At the DFT (r2SCAN) level, ZnBe3Te4 (I-42m) (remark: without LO-TO splitting) shows a highest-frequency Γ mode without LO–TO splitting of 499 cm-1.
At the DFT (r2SCAN) level, rubidium chromium selenide (Rb₂Cr₃Se₄) (Cm) shows a computed E_g (direct) of 0.85 eV.